crystal  symmetry  functional  result
LaSc3Se6  P21/m  r²SCAN shifted to the HSE06 gap  refractive index at 589 nm (at 23° from a) 3.27; refractive index at 589 nm (at 42° from c) 3.40; refractive index at 589 nm (along b) 3.43
Bi4Te5S  Cm  r²SCAN+rVV10 shifted to the HSE06 gap  refractive index at 589 nm (along b) 6.93; refractive index at 589 nm (nearly perpendicular to the ab plane) 7.27; refractive index at 589 nm (at 3° from a) 6.92
La2MgS4  Pnma  r²SCAN+rVV10 shifted to the HSE06 gap  refractive index at 589 nm (along a) 2.32; refractive index at 589 nm (along b) 2.35; refractive index at 589 nm (along c) 2.29
RhF3  Cmc21  r²SCAN shifted to the HSE06 gap  refractive index at 589 nm (along a) 2.27; refractive index at 589 nm (along b) 2.28; refractive index at 589 nm (along c) 2.30